Computed values

Q: What does r2SCAN+rVV10 give for the reaction MoCl5 → MoCl4* + Cl* at a full inhibitor layer of benzotriazole (bound by benzotriazole + OH* → C6H4N3* + H2O; 3.6 per nm²), less one molecule per cell, on amorphous Al2O3 with 7.2×10¹⁴ OH/cm² (1.11 nm² cell) (remark: not checked against measurements; an unconfirmed saddle; one patch of a glass that a learned potential made; the slab has a lower form)?
A: The ETS relative to the separated reactants is -0.53 eV, the energy barrier with respect to the adsorbed state is 1.02 eV and the ΔETS, inhibited minus uninhibited surface, each at its best site is 1.23 eV.

Task: estimate the DFT-PBEsol result for the band of the Si-P stretch of PH2 bonded to Si (mixed with the motion of the slab's own bonds; one mode per cell) at the reacting site after the step PH3(g) → PH2* + H* (at two bonded surface atoms (bare Si and bare Si)) on otherwise H-passivated (110) surface of Si (1.3 nm² cell) (remark: not checked against measurements; the product may have lower forms; rough, from few k-points).
Answer: IR intensity per cell summed over both in-plane directions 6.2 km/mol

Task: estimate the DFT-PBEsol result for interfacial Al at coincident Cu(111)/Mo(110) (one solute atom per 1.11 nm², matched at 10:8 surface cells, rotated by 5.3°, Mo strained by 0.3% and -1.7%) (remark: not checked against measurements; an idealized interface, with no sites tried inside the Mo).
Answer: min E_seg vs. substitutional solute in bulk Cu (E_seg < 0: segregation favored) -0.17 eV

Q: What does transition-state theory on r2SCAN+rVV10 give for the reaction [C6H6N]* + TiCl4 → Cl* + [C6H6N]TiCl3 at a full inhibitor layer of aniline (bound by aniline + OH* → C6H6N* + H2O; 2.7 per nm²) on amorphous TiO2 with 4.1×10¹⁴ OH/cm² (1.46 nm² cell, gas at 10 Pa) (remark: not checked against measurements; a lower path may exist; from a constrained structure, not a true saddle; in the adsorbed product the ligand only bridges to the surface; one patch of a glass that a learned potential made; the products lie above the transition state; the top may be a constrained point on the way into the layer; with estimated vibrations)?
A: The log10(net TOF / s⁻¹) at 150 °C, without competing reactions is -5.3, the log10(net TOF / s⁻¹) at 250 °C, without competing reactions is -1.1 and the log10(net TOF / s⁻¹) at 350 °C, without competing reactions is 1.2.

Task: estimate the HSE06 (relaxed in HSE06) result for interstitial Cl in amorphous InGaZnO4 (at a site where it rests at charge -1 as a chloride ion, with Cl bonded to In at 2.57 Å, In at 2.71 Å, In at 2.99 Å, Fermi level at the conduction band minimum, against ½Cl2) (remark: a learned potential made the glass; not checked against measurements; one site in one model).
Answer: formation energy in charge state -1 -1.07 eV

Q: What does r2SCAN+rVV10 give for w-Zn0.750Ca0.250O with a 180° domain wall on (10-10) (the zigzag inversion boundary IDB*, one random arrangement of 216 sites) (remark: not checked against measurements)?
A: The domain wall energy is 104 mJ/m² and the mean domain-wall motion barrier (rigid planar wall, one step) is 167 mJ/m².

Task: estimate the DFT (r2SCAN) result for an In atom (bonded to 5 O; 2.73 Å from the defect) at an O vacancy (charge 0; the missing O was bonded to 3 In and 1 Zn; nearest metals Zn at 1.9 Å, In at 2.1 Å, In at 2.2 Å, In at 2.7 Å and Zn at 3.3 Å) in amorphous In-Zn oxide (In:Zn = 1:1) (remark: not checked against measurements; a learned potential made the glass; the structure isn't a minimum in HSE06; it may ionize in a larger cell; with the core hole its sign may differ).
Answer: ΔEB(In 1s, initial state) with respect to the pristine-film In average 0.64 eV and ΔEB(In 1s, initial state) with respect to the same site in the defect-free cell 0.27 eV

Task: estimate the CCSD(T)//ωB97X-D3(BJ) result for the gas-phase dissociative electron attachment e⁻ + AsCl2(NEtMe) → AsCl(NEtMe) + Cl⁻ (remark: not checked against measurements).
Answer: thermochemical threshold at 0 K -0.20 eV

Task: estimate the PBEsol on r2SCAN+rVV10 geometries result for a slab model of the orthorhombic Pca21 HfO2 (001) surface (free-standing, 6 cation layers) (polar axis c, with 2 H2O taken up on each face per 26 Å² cell, faces named by its polarization as cut) (remark: not checked against measurements; the film left that phase as it relaxed, and what it became depends on the search; sensitive to the arrangement of H).
Answer: vacuum level difference between the polar faces (positive minus negative) 0.01 eV

Task: estimate the optB86b-vdW result for a parallel-aligned MoSe2 bilayer undergoing in-plane interlayer translation from AbA BcB to AbA CaC registry (at +1% biaxial strain, sites lettered from the bottom, anions in capitals) (remark: not checked against measurements; sensitive to the choice of valence shells).
Answer: shear domain wall energy (Frenkel-Kontorova model) 0.893 eV/nm, line energy of a tensile domain wall in the Frenkel-Kontorova model 1.430 eV/nm and Frenkel–Kontorova soliton width for a tensile wall 5.80 nm

Task: estimate the transition-state theory on HSE06-D3(BJ)//r2SCAN+rVV10 result for the reaction N-H* + HfCpCl3 → N-HfCl3* + CpH (HfCpCl3 = trichloro(cyclopentadienyl)hafnium) on AlN(0001), with NH2 on three in four of the top Al atoms and NH3 on the rest (1.00 nm² cell, gas at 10 Pa) (remark: r2SCAN+rVV10 missed its lab check on sticking probabilities; the polar slab has an unscreened field; the saddle may be that of another motion; with estimated vibrations).
Answer: log10(net TOF / s⁻¹) at 150 °C, without competing reactions -12.8, log10(net TOF / s⁻¹) at 250 °C, without competing reactions -10.9, log10(net TOF / s⁻¹) at 350 °C, without competing reactions -9.7 and log10(net TOF / s⁻¹) at 450 °C, without competing reactions -8.7

Task: estimate the ωB97M-V/C-PCM//B3LYP-D4 result for the aqueous oxidation of the Si-Si bond of SiH2(OH)-SiH2CH3 (a cluster model of carbon-doped silicon) by HO2⁻ (3 further explicit waters, etchant at 1 mol/L, multistep oxidation) (remark: this method missed its lab check).
Answer: ΔG of the reactant complex vs. separated reactants (25 °C) -12.6 kJ/mol, relative Gibbs energy of TS1 (Si-O formation, 25 °C, separated reactants taken as zero) 16.4 kJ/mol, ΔG(separated reactants → intermediate adduct) at 25 °C -4.5 kJ/mol, Gibbs free energy change from the separate reactants to transition state 2 (Si–O bond formation, Si–Si and O–O bond rupture, H transfer) at 25 °C 20.4 kJ/mol and relative Gibbs energy of the post-reaction complex (25 °C, separated reactants as zero) -565.4 kJ/mol

Task: estimate the harmonic transition-state theory on r2SCAN+rVV10//rev-vdW-DF2 result for CH3NH(a) → CH3N(a) + H(a) on the Mo(111) facet (remark: the same calculation in rev-vdW-DF2 missed its lab check on barriers).
Answer: log10 kf(200 °C) in s⁻¹ 4.1, log10 kf(300 °C) in s⁻¹ 5.7, log10 kf(400 °C) in s⁻¹ 6.9 and lg(k_rev/s⁻¹) at 300 °C, site-normalised, unit coverages 1.3

Task: estimate the ωB97M-V/SMD//B3LYP-D4 result for the first transition state in the aqueous cleavage of the Ge-O bond of Ge(OH)F2-OGe(OH)3 (a cluster model of GeO2) by H3PO4 (3 further explicit waters, etchant at 1 mol/L, associative path; at this point: Ge-O forms).
Answer: WBI of the Ge–O bond to the leaving group 0.81, IAO charge on the central Ge atom 1.90 e, IAO-derived partial atomic charge on the O being displaced -0.92 e and Wiberg index for the partially formed Ge-O bond 0.05

Task: estimate the unimolecular rate theory on PBE0-D3(BJ) result for gaseous (CH3)2NNH2 (10 Pa in 100 Pa of N2) (remark: the same calculation in ωB97M-V missed its lab check on main-group rates).
Answer: upper-limit log10 k_tot (k_tot in s⁻¹), single-step unimolecular dissociation, all channels, 100 °C -15.7, upper-limit log10 k_tot (k_tot in s⁻¹), single-step unimolecular dissociation, all channels, 200 °C -8.5, upper-limit log10 k_tot (k_tot in s⁻¹), single-step unimolecular dissociation, all channels, 300 °C -4.0, upper-limit log10 k_tot (k_tot in s⁻¹), single-step unimolecular dissociation, all channels, 400 °C -1.1 and lower bound on decomposition temperature T_dec, defined by a total one-step unimolecular rate of 0.01 s⁻¹ 365 °C

Q: What does HSE06 on r2SCAN+rVV10 geometries give for boron-doped ZrO2, antipolar orthorhombic phase (Pbca), 12.5% of cation sites doped, 3.12% of oxygen sites vacant as compensation (stress-free, one quasi-random Zr28B4O62 cell) (remark: not checked against measurements)?
A: The theoretical band gap (counting any defect levels) is 5.12 eV.

Task: estimate the PW6B95-D3(BJ)//ωB97X-D3(BJ) result for the complex of MoOF4 with atomic hydrogen that precedes the gas-phase abstraction yielding MoOF3 and HF (doublet) (remark: not checked against measurements).
Answer: relative enthalpy ΔH at 298 K (isolated reactants taken as zero) 0.4 kJ/mol

Q: What does r2SCAN+rVV10//rev-vdW-DF2 give for Br atom transfer from adsorbed SiBr2I2 to the Si-terminated (112) surface of tetragonal MoSi2, leaving SiBrI2* (remark: not checked against measurements; an adsorbate has partly split)?
A: The reaction energy at infinite separation of the adsorbed species is -0.73 eV.

Q: What does transition-state theory on optB88-vdW//r2SCAN+rVV10 give for tetrakis(ethylmethylamido)hafnium adsorbed on a full inhibitor layer of trimethoxy(propyl)silane (bound by Si(nPr)(OMe)3 → SiC5H13O2* + CH2O* + ½ H2; 2.0 per nm²), less one molecule per cell, on bare W(110) (1.48 nm² cell) (remark: not checked against measurements; the reference layer relaxed to a lower form; with estimated vibrations)?
A: The Arrhenius parameter Ea of molecular desorption at 250 °C is 1.48 eV, the lg(k_des/s⁻¹), molecular desorption, T = 150 °C is 2.8, the lg(k_des/s⁻¹), molecular desorption, T = 250 °C is 6.2 and the lg(k_des/s⁻¹), molecular desorption, T = 350 °C is 8.5.

Q: What does harmonic transition-state theory on rev-vdW-DF2 give for the reaction SiN(CH3)2* + H* → HN(CH3)2* + Si* on Co/Si-terminated CoSi(100) (remark: this method missed its lab check on barriers; the saddle is only one stage's, and another may be higher; DFT didn't follow the whole path)?
A: The log10(kf/s⁻¹) at 200 °C, per site at unit coverages is 6.2, the log10(kf/s⁻¹) at 300 °C, per site at unit coverages is 7.5, the log10(kf/s⁻¹) at 400 °C, per site at unit coverages is 8.5 and the lg(k_rev/s⁻¹) at 300 °C, site-normalised, unit coverages is 5.3.

Q: What does RPBE//rev-vdW-DF2 give for the dissociation of adsorbed C2H5 into adsorbed CH3 and CH2 on the Si-terminated C54 TiSi2(111) surface?
A: The intrinsic activation energy of the surface step, from the adsorbed reactant is 2.01 eV.

Task: estimate the r2SCAN-D4//PBE0-D3(BJ) result for the gas-phase reaction Ca(triaz)2 → Ca(triaz) + triaz (triaz: 1,3-diisopropyltriazenido) (remark: not checked against measurements).
Answer: bond strength as the dissociation enthalpy at T = 298 K 393.8 kJ/mol

Task: estimate the ωB97M(2)//PBE0-D3(BJ) result for the gas-phase reaction MgCp2(AsH3) → MgCp2 + AsH3 (remark: not checked against measurements; a ligand is only loosely held).
Answer: bond strength as the dissociation enthalpy at T = 298 K 7.3 kJ/mol

Task: estimate the optB88-vdW//r2SCAN+rVV10 result for TiCl4 adsorbed on a full inhibitor layer of aniline (bound by aniline → C6H6N* + ½ H2; 4.5 per nm²) on bare TiN(100) surface (1.78 nm² cell) (remark: not checked against measurements; its electronic state is in doubt; the adsorbed precursor has a lower state, perhaps behind a barrier).
Answer: E_ads of the molecule (negative = bound) -0.53 eV

Task: estimate the PBEsol on r2SCAN+rVV10 geometries result for perovskite SrTiO3 with 6 Hf for Ti in 8 formula units (one quasi-random cell, stress-free, space group P21, pseudocubic axes a ≤ b ≤ c) (remark: not checked against measurements).
Answer: avg. Ti Born effective charge (BEC, aa component) 6.04 e, bb component of the Born effective charge tensor averaged over Ti sites 6.08 e, mean Born effective charge Z*cc of Ti 5.70 e, avg. O Born effective charge (BEC, aa component) -2.84 e, bb component of the Born effective charge tensor averaged over O sites -2.84 e and mean Born effective charge Z*cc of O -2.74 e

Task: estimate the DFT (LDA) result for monoclinic P21/c HfO2 doped with 9.38% Si on the cation sites (stress-free, one quasi-random Hf29Si3O64 cell) (remark: not checked against measurements).
Answer: pseudocubic lattice parameter, shortest axis 5.010 Å, intermediate pseudocubic lattice constant 5.046 Å and longest pseudocubic lattice parameter 5.265 Å

Task: estimate the HSE06 (relaxed in HSE06) result for an interstitial H2 molecule in a-InGaZnO of composition In:Ga:Zn = 1:1:2 (Fermi level at the conduction band minimum, against H2 gas) (remark: a learned potential made the glass; not checked against measurements).
Answer: SD of ΔEf over void-adjacent sites (q = 0, no H2 dissociation) 0.15 eV

Q: What does ωB97M-V//ωB97X-D3(BJ) give for anion dissociation (SnH2Cl2⁻ → SnHCl2⁻ + H, gas phase) (remark: not checked against measurements)?
A: The fragmentation energy at 0 K is 1.18 eV.

Q: What does rev-vdW-DF2 on r2SCAN+rVV10 geometries give for the reaction B-N + H2 → B-H + H-N of one molecule with one B-N bond in amorphous SiBCN with 8% H (modelled as Si28B24N54C8H10) (at one 1.49 Å bond picked as typical, with the attacked B bonded to 2 N and 1 C, and the leaving N to 1 B and 2 Si at angles of 104° and 129° to the bond) (remark: the same calculation in r2SCAN+rVV10 missed its lab check on reaction energies; the glass is a bond-switching model; this glass's gap and easiest reactions may be those of defects)?
A: The ΔEr with respect to the isolated gas molecule and the empty glass host (exothermic if < 0) is 0.37 eV.

Task: estimate the r2SCAN-D4//ωB97X-D3(BJ) result for InH3⁻ formation through loss of neutral H2O in DEA to gaseous InH3(OH2) (remark: not checked against measurements).
Answer: thermochemical threshold at 0 K -0.21 eV

Q: What does DFT (r2SCAN) give for an interstitial Fe atom (Fe_i) in 4H-SiC (net spin 2 μB at charge 0 and 1 μB at charge -1) (remark: such values missed their lab check)?
A: The PL FWHM (0 K, hole capture, initial charge -1) is 0.33 eV.

Task: estimate the PBE0-D3(BJ)//ωB97X-D3(BJ) result for the Br-loss channel forming TaCl3Br⁻ in DEA to gaseous TaCl3Br2 (remark: not checked against measurements; a ground state's spin is unsure).
Answer: thermochemical threshold at 0 K 1.09 eV